First-principles data

Formula  Symmetry  Case  Method  Result
NaCl-type gallium telluride  -  +1.5% biaxial strain parallel to (001)  DFT-PBEsol  DOS near EF (about ±0.2 eV) 0.407 states/eV per atom; ⟨vF⟩ 11.13 10⁵ m/s; total energy per atom referenced to zero strain 3.260 meV per atom; half-trace of the in-plane stress tensor (compression negative) 1.598 GPa
Ag8Al  I4/mmm  -  HISS  DOS near EF (about ±0.2 eV) 0.226 states/eV per atom
LaPdZnGe2  I-4m2  -  MS2  DOS near EF (about ±0.2 eV) 0.248 states/eV per atom
SbTe5  P2/m  +2% biaxial strain parallel to (001)  optB86b-vdW  DOS near EF (about ±0.2 eV) 0.489 states/eV per atom
Pt3Au2Cu  P-3m1  uniaxial strain ∥ [1-100]: -0.5%  DFT-r2SCAN  DOS near EF (about ±0.2 eV) 0.490 states/eV per atom; total energy per atom referenced to zero strain 0.259 meV per atom; σ (uniaxial, tension positive) -1.098 GPa
Zr4Si2CN  P-3m1  -  DFT (LDA)  DOS near EF (about ±0.2 eV) 0.384 states/eV per atom
Nb3V2Cr  Cmmm  +3.6% biaxial strain in the (001) plane  vdW-DF3-opt2  DOS near EF (about ±0.2 eV) 1.437 states/eV per atom
MgSc2Al  Fm-3m  in the unit cell of MgY2Al  WC  DOS near EF (about ±0.2 eV) 0.814 states/eV per atom; ⟨vF⟩ 2.952 10⁵ m/s